PtZn2O4 (Cmmm, orthorhombic) by r2SCAN -> heat of formation -1.15 eV per atom
Bi8Ni5Th6 (I-4, tetragonal) by r2SCAN -> heat of formation -0.73 eV per atom
AlSc4O3 (P63/mmc, hexagonal) by r2SCAN -> heat of formation -2.46 eV per atom
Ta2ReB2 (P4/mbm) by r2SCAN -> heat of formation -0.77 eV per atom